Calculated properties

zirconium(IV) pyrophosphate in No. 58, Li interstitial (Li<sub>i</sub>)
functional: r²SCAN with HSE06 band edges
remark: further charges may be stable; The perfect crystal gains by a distortion that a defect or a carrier set off in another calculation, so it is probably unstable at 0 K, and these numbers are for the undistorted form
emission width at 300 K (hole capture at charge 0): 0.82 eV

CdGeAsP in No. 24, O substituting for As (OAs)
functional: r²SCAN with HSE06 band edges
emission width at 300 K (hole capture at charge 0): 0.28 eV

ilmenite-type ZnTiO3 in R-3, interstitial Zn
functional: r²SCAN with HSE06 band edges
remark: further charges may be stable
emission width at 300 K (hole capture at charge 0): 0.43 eV

Li4UO5 in I4/m, Co on U's site
functional: r²SCAN with HSE06 band edges
remark: further charges may be stable
emission width at 300 K (electron capture at charge -1): 0.62 eV

ordered Sr<sub>0.5</sub>Ca<sub>0.5</sub>Se in No. 129, Li substituting for Ca (LiCa)
functional: r²SCAN+rVV10 with HSE06 band edges
remark: further charges may be stable
emission width at 300 K (electron capture at charge 0): 0.39 eV

wurtzite aluminium nitride in No. 186, Mo substituting for Al (MoAl)
functional: r²SCAN with HSE06 band edges
emission width at 300 K (electron capture at charge +2): 0.66 eV

AgNb3O8 in Ibam, O vacancy, site 8j at 0.11 0.57 0
functional: r²SCAN with HSE06 band edges
remark: further charges may be stable
emission width at 300 K (hole capture at charge 0): 0.52 eV

P-copper(I) tetrathiomolybdate, F substituting for S (FS)
functional: r²SCAN+rVV10 with HSE06 band edges
emission width at 300 K (hole capture at charge 0): 0.20 eV